{"formula": "Al(100) deposited on ZnGeP2(110), lattice match 2", "xc": "r2SCAN+rVV10", "remark": "this method failed a lab check: work of separation", "ideal work of separation (W_sep) [J/m²]": 1.23}
{"formula": "SrCaGe(100) deposited on ZnTe(110)", "xc": "r2SCAN+rVV10", "ideal work of separation (W_sep) [J/m²]": 1.30, "shortest nearest-neighbor distance across the interface [angstrom]": 2.29, "interface dipole potential step ΔV [eV]": -2.36}
{"formula": "Dy2O3(110) deposited on BP(110)", "xc": "r2SCAN+rVV10", "ideal work of separation (W_sep) [J/m²]": 1.06, "shortest nearest-neighbor distance across the interface [angstrom]": 1.44, "interface dipole potential step ΔV [eV]": -2.41}
{"formula": "AlF3(01-12) deposited on AlN(10-10)", "xc": "r2SCAN+rVV10", "ideal work of separation (W_sep) [J/m²]": 1.38, "shortest nearest-neighbor distance across the interface [angstrom]": 1.75, "interface dipole potential step ΔV [eV]": 2.26}
{"formula": "Pt2Si(100) contact to Sr2In2O5(100)", "xc": "r2SCAN+rVV10 with HSE06 band edges", "remark": "this method failed a lab check: a barrier's change between two metals on one substrate", "Φ_Bn [eV]": 0.987, "Φ_Bp [eV]": 1.31}
{"formula": "Fm-3m Pt(111) on Fd-3m Si(111), fit 2", "xc": "r2SCAN+rVV10", "shortest nearest-neighbor distance across the interface [angstrom]": 2.29, "interface dipole potential step ΔV [eV]": 0.868}
{"formula": "PtSe2/MoTeSe heterobilayer", "xc": "HSE06 with r2SCAN's spin-orbit shift", "calculated energy gap of MoTeSe [eV]": 1.59, "calculated energy gap of PtSe2 [eV]": 1.74}
{"formula": "I4/mmm Sr4As2O(001) on Pm-3m RbGeI3(110)", "xc": "r2SCAN+rVV10 with HSE06 band edges", "valence band offset E_v(Sr4As2O) − E_v(RbGeI3) [eV]": 0.203, "conduction band offset E_c(Sr4As2O) − E_c(RbGeI3) [eV]": 1.59}
{"formula": "Cu(111) deposited on CuNbO3(021)", "xc": "r2SCAN+rVV10", "remark": "this method failed a lab check: work of separation", "ideal work of separation (W_sep) [J/m²]": 0.922}
{"formula": "Fm-3m Al(100) on Fm-3m ScAs(100)", "xc": "r2SCAN+rVV10", "ideal work of separation (W_sep) [J/m²]": 1.16, "shortest nearest-neighbor distance across the interface [angstrom]": 2.54, "contact potential difference Φ(Al) − Φ(ScAs) [eV]": -0.0736}
{"formula": "Ibam Ba2ZnAs2(110) on Pnma MoO3(100)", "xc": "r2SCAN+rVV10", "ideal work of separation (W_sep) [J/m²]": 1.48, "shortest nearest-neighbor distance across the interface [angstrom]": 2.59, "interface dipole potential step ΔV [eV]": -4.61}
{"formula": "monolayer TiS3 contacted by Nb(110)", "xc": "r2SCAN+rVV10", "remark": "the sheet didn't stay whole", "work per unit area to rigidly separate the interface [J/m²]": 5.95, "vertical separation d_z at the interface [angstrom]": 1.91, "contact work function [eV]": 4.73, "vacuum-level shift ΔE_vac upon sheet adsorption [eV]": 0.101}
{"formula": "Co3Ag on amorphous Al2O3", "xc": "r2SCAN with HSE06 band edges", "remark": "a learned potential made the glass; doubtful", "Φ_Bp [eV]": 4.20}
{"formula": "Fm-3m CsH(110) on C2/m Ga2O3(100)", "xc": "r2SCAN+rVV10 with HSE06 band edges", "valence band offset E_v(CsH) − E_v(Ga2O3) [eV]": 2.26, "conduction band offset E_c(CsH) − E_c(Ga2O3) [eV]": 1.31}
{"formula": "amorphous SiO2/HfO2 with an oxide layer of 75% Zr and 25% Cs", "xc": "r2SCAN", "remark": "a learned potential made the glass", "change in threshold voltage [V]": -0.694, "thickness increment Δt [angstrom]": 3.00, "per-cation energy referenced to the corresponding crystalline oxide [eV]": -0.347}
{"formula": "ScAl3(110) deposited on Cu2GeSe3(010)", "xc": "r2SCAN+rVV10", "remark": "this method failed a lab check: work of separation", "ideal work of separation (W_sep) [J/m²]": 1.89}
{"formula": "Fm-3m Au(110) on P-4m2 Si3Ge(112) [diamond structure (110)], fit 3", "xc": "r2SCAN+rVV10 with HSE06 band edges", "remark": "this method failed a lab check: a barrier's change between two metals on one substrate", "Φ_Bn [eV]": 0.606, "Φ_Bp [eV]": 0.219}
{"formula": "Ti(10-10) deposited on SrCaGe(001), lattice match 3", "xc": "r2SCAN+rVV10", "remark": "this method failed a lab check: work of separation", "ideal work of separation (W_sep) [J/m²]": 1.82}
{"formula": "amorphous SiO2/HfO2 with an oxide layer of 50% V and 50% Y", "xc": "r2SCAN", "remark": "a learned potential made the glass", "thickness increment Δt [angstrom]": 3.12, "per-cation energy referenced to the corresponding crystalline oxide [eV]": -0.210}
{"formula": "P63/mmc MoTe2(0001) on R-3m CdCN2(11-20)", "xc": "r2SCAN+rVV10", "ideal work of separation (W_sep) [J/m²]": 0.406, "shortest nearest-neighbor distance across the interface [angstrom]": 3.13, "interface dipole potential step ΔV [eV]": -0.293}
{"formula": "WS2/Sb2Te3 heterobilayer", "xc": "r2SCAN+rVV10 with HSE06 band edges", "conduction band offset E_c(WS2) − E_c(Sb2Te3) [eV]": 0.677}
{"formula": "La2MgNi16", "sg": "R3m", "case": "(12-32)-oriented surface", "xc": "r2SCAN", "E_surf [J/m²]": 1.9}
{"formula": "interface of β-(AlxGa1−x)2O3 (x = 0.125) with β-Al1.25In0.5Ga0.25O3, strained to β-Ga2O3 (010)", "xc": "a dielectric-dependent hybrid + SOC", "remark": "this method failed a lab check: barrier for holes", "valence band offset E_v(β-Al0.25Ga1.75O3) − E_v(β-Al1.25In0.5Ga0.25O3) [eV]": 0.166}
{"formula": "Li(110) deposited on MgCN2(01-12), lattice match 2", "xc": "r2SCAN+rVV10", "remark": "this method failed a lab check: work of separation", "ideal work of separation (W_sep) [J/m²]": 0.461}
{"formula": "MgS(100) deposited on Y3GaO6(110)", "xc": "r2SCAN+rVV10", "ideal work of separation (W_sep) [J/m²]": 0.984, "shortest nearest-neighbor distance across the interface [angstrom]": 2.10, "interface dipole potential step ΔV [eV]": 1.49}
{"formula": "monolayer WSi2N4 contacted by Ti3C2Cl2", "xc": "r2SCAN+rVV10 with HSE06 band edges", "remark": "this method failed a lab check: a barrier's change between two contacts, against spectra", "Φ_Bn [eV]": 1.88, "Φ_Bp [eV]": 0.818}
{"formula": "Cu2MgSiSe4(110)/ZnO(10-10) heterointerface", "xc": "r2SCAN+rVV10 with HSE06 band edges", "valence band offset E_v(Cu2MgSiSe4) − E_v(ZnO) [eV]": 1.46, "conduction band offset E_c(Cu2MgSiSe4) − E_c(ZnO) [eV]": 1.06}
{"formula": "LaSb5O12(10-14) deposited on InP(110)", "xc": "r2SCAN+rVV10", "ideal work of separation (W_sep) [J/m²]": 0.978, "shortest nearest-neighbor distance across the interface [angstrom]": 1.63, "interface dipole potential step ΔV [eV]": -0.219}
{"formula": "Au(110) deposited on Sr2SnS4(010)", "xc": "r2SCAN+rVV10", "shortest nearest-neighbor distance across the interface [angstrom]": 2.42, "interface dipole potential step ΔV [eV]": 1.09}
{"formula": "Fm-3m TiN(100) on I41/amd BaCu2O2(101), fit 2", "xc": "r2SCAN+rVV10 with HSE06 band edges", "remark": "this method failed a lab check: a barrier's change between two metals on one substrate", "Φ_Bn [eV]": 0.254, "Φ_Bp [eV]": 2.33}
{"formula": "Ca4N2S", "sg": "Pnma", "xc": "HSE06", "calculated band-gap energy [eV]": 3.0}
{"formula": "W(110)/ZrO2(210) (polar orthorhombic hafnia type) stack", "xc": "r2SCAN+rVV10", "remark": "this method failed a lab check: a work of adhesion's change between two substrates", "separation work [J/m²]": 1.75, "adhesion work (no more than twice the surface energy of the metal) [J/m²]": 1.75, "Young's contact angle [deg]": 123}